Simulation summary

Compound; Case; Theory; Remark; Solute segregation energy to the lowest-energy site from a substitutional site in bulk Si (negative if bound) [eV]
As substituting for Si at the Σ5 (210)[001] symmetric tilt grain boundary in diamond-cubic Si; charge 0, one solute atom per 0.99 nm²; DFT (r2SCAN); "not checked against measurements; a carrier is delocalized, so it depends on the cell's size"; -0.11